Computed values

oxygen vacancy (V_O) in the vicinity of the SiO2/Si(001) interface (a-SiO2 side, 3.1 Å from interface 2, site with 2 Si nearest neighbors) was studied in HSE06 (remark: one site in one model; the defect moves or rebonds away from this site; this method missed its lab check), where its isotropic Si-29 hyperfine coupling of the atom with the most spin (charge state -1) equals -1212.4 MHz. A Si dangling bond (backed by three Si, a centre of the Pb family) near the interface of HfO2/SiO2/Si(110) (interface 4 (lower Si(110) face in contact with SiO2), 0.9 Å into the Si) was studied in HSE06 (remark: one site in one model; this method missed its lab check), where its isotropic Si-29 hyperfine coupling of the atom with the most spin (charge state 0) equals -231.4 MHz. V_O near the m-HfO2(001)/a-SiO2 interface (a-SiO2 side, 4.8 Å from interface 1, site with 2 Si nearest neighbors) was studied in HSE06 (remark: one site in one model; this method missed its lab check), where its isotropic Si-29 hyperfine coupling of the atom with the most spin (charge state +1) equals -326.0 MHz. Within HSE06, an O vacancy with added 2 H near the interface of nitrided SiO2 on the polar faces of 4H-SiC (0.9 Å into the amorphous SiO2 from interface 1, the Si face, (0001), of 4H-SiC against nitrided SiO2) (remark: one site in one model; the passivant doesn't stay bonded at the defect; this method missed its lab check) is found to have an isotropic Si-29 hyperfine coupling of the atom with the most spin (charge state +3) of -13.9 MHz. an O vacancy near the interface of SiO2 on Si3N4 (5.2 Å into the amorphous SiO2 from interface 2, at a site bonded to 2 Si) was studied in HSE06 (remark: one site in one model; this method missed its lab check), where its isotropic Si-29 hyperfine coupling of the atom with the most spin (charge state +1) equals -1102.0 MHz. Within HSE06, oxygen vacancy near the a-SiO2/a-InGaZnO4 interface (a-SiO2 side, 3.0 Å from interface 2, site with 2 Si nearest neighbors) (remark: one site in one model; this method missed its lab check) is found to have an isotropic Si-29 hyperfine coupling of the atom with the most spin (charge state +1) of -1097.7 MHz. Within HSE06, a Si vacancy near the interface of Si4O5N2 on Si(001) (0.6 Å into the Si from interface 2, at a site bonded to 2 O + 2 Si) (remark: one site in one model; the carrier is trapped on other atoms nearby; a charge may be bound only by the small cell; this method missed its lab check) is found to have an isotropic Si-29 hyperfine coupling of the atom with the most spin (charge state +1) of -240.8 MHz. an N vacancy near the Si3N4/polar-Al0.25Ga0.75N interfaces (N-face (000-1) Al0.25Ga0.75N/a-Si3N4 interface 2, site 1.8 Å into the Si3N4, bonded to 3 Si) was studied in HSE06 (remark: one site in one model; this method missed its lab check), where its isotropic Si-29 hyperfine coupling of the atom with the most spin (charge state +2) equals -860.0 MHz.